compound & system & theory & remark & lg(k/s⁻¹) for the reaction starting from the adsorbed state, 250 °C \\
\hline
clean (110) surface of tungsten & reaction Hf(NEtMe)4 → Hf(NEtMe)3* + NEtMe* (Hf(NEtMe)4 = tetrakis(ethylmethylamido)hafnium) at a full inhibitor layer of (dimethylamino)trimethylsilane (bound by SiMe3(NMe2) → SiC5H14N* + ½ H2; 2.0 per nm²), 1.48 nm² cell, gas at 10 Pa & transition-state theory on optB88-vdW//r²SCAN+rVV10 & not checked against measurements; its electronic state is in doubt; the inhibitors move aside, over an unknown barrier; with estimated vibrations & -13.4 \\